Task: estimate the r2SCAN meta-GGA result for an unsupported (0001) film with a thickness of 4.1 nm, made of osmium in P63/mmc, No. 194 (19 atomic layers thick, [11-20] transport direction, T = 300 K) (remark: not checked against measurements; a lower magnetic state may have been missed).
Answer: ballistic conductance divided by width (Gb/W) 64.2 G₀/nm, specific ballistic conductance Gb/A 1.21 ×10¹⁵ S/m², ballistic conductance per area normalized to the bulk value 1.03 and σ/σ_bulk (same constant τ) 0.978

Task: estimate the ωB97M-V//ωB97X-D3(BJ) result for dissociative electron attachment to gas-phase AsH2(NCO) producing AsH2⁻ and NCO (remark: not checked against measurements).
Answer: thermochemical threshold Eth(0 K) 1.95 eV